Computed values

Q: What does r²SCAN+rVV10 with its own Born charges and ε∞ give for a (001) MgO/BeO superlattice in the rock-salt structure (5 and 1 cation planes in turn, stress-free, space group P21, pseudocubic axes a ≤ b, single domain at 0 K and fixed strain) (remark: not checked against measurements; functionals give different space groups; r2SCAN+rVV10 misses the rise in permittivity seen in real (Be,Mg)O films)?
A: The static k-value in the a direction is 8.95, the zero-frequency dielectric constant for E ∥ b is 9.17 and the static relative permittivity along the c axis is 11.3.

Task: estimate the r²SCAN+rVV10 with its own Born charges and ε∞ result for rutile TiO2 with 1 La for Ti and 1 Ta for Ti in 8 formula units (lowest arrangement found, stress-free, space group P1, the ideal rutile cell's axes a ≤ b, single domain at 0 K and fixed strain) (remark: this method missed its lab check; the rutile cell is partly reconstructed; the cell is polar, so this may be a frozen ferroelectric's response; undoped rutile TiO2 comes out much too soft).
Answer: static k-value in the a direction 32.7, zero-frequency dielectric constant for E ∥ b 29.3 and static relative permittivity along the c axis 48.0